Simulation summary

Q: What does r2SCAN meta-GGA give for grain-boundary Ti in bcc W, S3 (112)[11̄0] symmetric tilt boundary (solute swapped for a W atom 1.4 Å from the plane of the boundary, one per 0.74 nm² of boundary area) (remark: this method missed its lab check)?
A: The dopant or impurity segregation energy, bulk W substitutional site as zero (negative if trapped) is 0.17 eV.